Calculated properties

rev-vdW-DF2//r2SCAN+rVV10 gives the removal of one surface atom as MoF6(g) on initially bare Mo(110), after adsorbing 10.7 F per nm² (0.84 nm² cell) (remark: not checked against measurements; an upper bound) a removal energy (at the easiest site found, with any ligands taken from the surface) of 6.87 eV.
rev-vdW-DF2//r2SCAN+rVV10 predicts that the removal of one surface atom as GaBr3(g) on rearranged form of amorphous InGaZnO4 with OH, after replacing 6.9 OH per nm² by Br (1.16 nm² cell) (remark: not checked against measurements; a rebuilt layer, which a real surface needn't reach; an upper bound; one patch of a glass that a learned potential made) has a removal energy (at the easiest site found, with any ligands taken from the surface) of 2.96 eV.